DFT results

formula	space group	system	theory	remark	result
Zr5TiN5	C2/m, no. 12	-	GGA-PBEsol	-	N(E) within ~0.4 eV of EF 0.413 states/eV per atom
Hf10Ga6N	P-31m	+2.25% shear strain between [11-20] and [1-100]	r²SCAN	-	N(E) within ~0.4 eV of EF 0.604 states/eV per atom; ΔE vs. the undeformed cell 2.099 meV per atom; τ 1.749 GPa
MoCr4N3	P63/mmc, no. 194	-	GGA-PBEsol	-	N(E) within ~0.4 eV of EF 0.831 states/eV per atom; maximum site-projected spin moment 2.007 μB
PtSn2TaS8	P2/m, no. 10	-	vdW-DF2	-	N(E) within ~0.4 eV of EF 0.241 states/eV per atom
CuPdNi2Mn2	P4/mmm, no. 123	-	GGA-PBEsol	-	N(E) within ~0.4 eV of EF 0.602 states/eV per atom; spin polarisation of the electronic states near the Fermi level -1.41 %; maximum site-projected spin moment 3.525 μB; E_rel (reference: I4/mmm ordering, 67% unlike pairs) -15.61 meV per atom
Bi8PdZnRh2	I4/mmm, no. 139	-	HSE03	-	N(E) within ~0.4 eV of EF 0.308 states/eV per atom
Al2Co8TaW	P3m1, no. 156	-	DFT-LDA	-	N(E) within ~0.4 eV of EF 1.294 states/eV per atom; spin polarisation of the electronic states near the Fermi level -4.69 %; maximum site-projected spin moment 0.503 μB
V4Se7S	P3m1, no. 156	FM state	optB88-vdW	-	N(E) within ~0.4 eV of EF 0.626 states/eV per atom; spin polarisation of the electronic states near the Fermi level 28.17 %; maximum site-projected spin moment 1.050 μB
Rb2PdPtO4	C2	Amm2 order	r²SCAN	-	N(E) within ~0.4 eV of EF 0.683 states/eV per atom
Pd5AuGe3	P63/mcm	at 2.5 GPa	GGA-PBEsol	-	N(E) within ~0.4 eV of EF 0.464 states/eV per atom
Sn3CuAg8	P3m1, no. 156	at 0.5 GPa	DFT-LDA	doubtful	N(E) within ~0.4 eV of EF 0.356 states/eV per atom
RhNiMnTa	I-4m2, no. 119	-	TM	-	N(E) within ~0.4 eV of EF 0.784 states/eV per atom; maximum site-projected spin moment 2.583 μB
Ru4Fe5Si3	Imm2, no. 44	in the Fe5Co4Si3 lattice	r²SCAN	-	N(E) within ~0.4 eV of EF 0.513 states/eV per atom; spin polarisation of the electronic states near the Fermi level 31.84 %; maximum site-projected spin moment 2.913 μB
Co6HfGe6	P6/mmm, no. 191	biaxially strained by +1.6% in the (10-10) plane	r²SCAN	-	N(E) within ~0.4 eV of EF 0.606 states/eV per atom; ΔE vs. the undeformed cell 8.418 meV per atom; average in-plane stress (tensile positive) 6.371 GPa
CuAgPdO4	Imma, no. 74	+1% biaxial (001) strain at constant perpendicular cell length	GGA-PBEsol	-	N(E) within ~0.4 eV of EF 0.494 states/eV per atom; ΔE vs. the undeformed cell 1.753 meV per atom; average in-plane stress (tensile positive) 2.803 GPa
Nb3TaN4	P21/m, no. 11	at 3 GPa	GGA-PBEsol	-	N(E) within ~0.4 eV of EF 0.385 states/eV per atom
Ga8CuCoRh6	I4/mmm, no. 139	-	N12	-	N(E) within ~0.4 eV of EF 0.440 states/eV per atom; spin polarisation of the electronic states near the Fermi level -0.79 %; maximum site-projected spin moment 0.351 μB
Al6PSb5	Pmmm, no. 47	at 3 GPa	LAK	-	N(E) within ~0.4 eV of EF 0.418 states/eV per atom
Ru13Ir3	P4/mmm	on the lattice of Fe13Ir3	HSE	-	N(E) within ~0.4 eV of EF 1.043 states/eV per atom
AlLi2	Immm, no. 71	-	r²SCAN	-	N(E) within ~0.4 eV of EF 0.254 states/eV per atom
InAu2Fe	Pmmm, no. 47	-	DFT-LDA	-	N(E) within ~0.4 eV of EF 0.816 states/eV per atom; G_Hill 42.60 GPa; polycrystalline Young's modulus (Hill) 117.2 GPa; highest Gamma-point phonon wavenumber of the calculated cell 183.1 cm⁻¹; maximum site-projected spin moment 2.453 μB; MAE per unit volume (positive for easy-axis anisotropy) 2.493 MJ/m³
Cu2LaSrGe12	I4/mmm, no. 139	biaxially strained by +1% in the (100) plane	GGA-PBEsol	-	N(E) within ~0.4 eV of EF 0.445 states/eV per atom; ΔE vs. the undeformed cell -0.345 meV per atom; average in-plane stress (tensile positive) 0.048 GPa
Zr3TiS4Se4	P3m1, no. 156	in the TiW3S4Se4 lattice	r²SCAN	-	N(E) within ~0.4 eV of EF 0.370 states/eV per atom
MoCoGe	Pnma	at 2 GPa	r²SCAN	doubtful: the average over energy may be far from the value at the Fermi level itself, and can even change the other way	N(E) within ~0.4 eV of EF 0.831 states/eV per atom